RPBE//rev-vdW-DF2 gives Cu(acac)2 adsorbed on Al-terminated θ-CuAl2(001) precovered with 5.5 CH3 per nm² (1.83 nm² cell, acac: acetylacetonate) (remark: the same calculation in rev-vdW-DF2 missed its lab check on clean surfaces; a bond is so stretched that an adsorbate may be little more than its pieces; the layer rearranges into a higher form than its reference, and a lower one may exist) an energy of adsorption (negative = exothermic) of 0.24 eV.
ωB97M-V without VV10//ωB97X-D3(BJ) predicts that gaseous AsOI (name: iodooxoarsenic) (remark: not checked against measurements) has an α_iso (static, electronic) of 10.3 Å³.
harmonic transition-state theory on RPBE//rev-vdW-DF2 predicts that the reaction Ru(C2H5)Cp(CO)2* → Ru(C2H5)(CO)2* + (Cp)* on Ru(0001) precovered with 7.5 NH per nm² (1.59 nm² cell) (remark: may be too fast, as any rise to the separated fragments isn't counted) has a log10 of the reactive sticking coefficient at 300 °C, neglecting site blocking by the layer of -23.2.
scalar-relativistic PBE0 gives an isolated neutral Be–Hf atom pair (lowest electronic state found, spin-unrestricted) (remark: unlike r2SCAN's) a N_α − N_β at R = 2 Å of 4.
RPBE gives Zr on Mo's site in Mo (Im-3m) (remark: the same calculation in PBEsol missed its lab check) a defect relaxation volume of 5.0 Å³, a slope of the defect formation energy versus biaxial strain in the (110) plane (tensile positive) of -86 meV/% and a strain derivative of the defect formation energy under uniaxial tension along [100] of -38 meV/%.
ωB97X-D3(BJ) gives the reactant complex of the gas-phase ligand exchange CrO2Cl2 + AlH3 → CrH(O)2Cl + AlH2Cl (singlet) an Al-Cl internuclear distance for the bond formed in going from reactants to products of 4.67 Å and an Al–Cl Mayer BO (bond made in the reaction) of 0.00.
r²SCAN+rVV10 gives the reaction Si-O + HBr → Si-Br + H-O of one molecule with one Si-O bond in organosilicate glass (SiCOH) with two methyl groups to three Si (modelled as Si27C18O45H54) (at one 1.61 Å bond picked as typical, with the attacked Si bonded to 4 O, and the leaving O to 2 Si at an angle of 145° to the bond, before the molecule comes) (remark: the glass is a bond-switching model) a q_Bader(attacked Si) of 3.27 e and a Bader charge q(O) of the leaving atom of -1.64 e.
ωB97X-D3(BJ) gives the gas-phase oxidative addition MoCp(CO)(NO) + NH3 → MoH(NH2)Cp(CO)(NO) a partial charge on the product's molybdenum atom (Hirshfeld scheme) of 0.48 e.